DFT (r2SCAN) predicts that Os on Ga's site in zinc-blende GaAs in F-43m (charge +1) has a mean Bader charge per atom for 4 As atoms lying 2.4 Å from the defect center of -0.43 e and a mean Bader charge per atom for 12 Ga atoms lying 4.0 Å from the defect center of 0.65 e.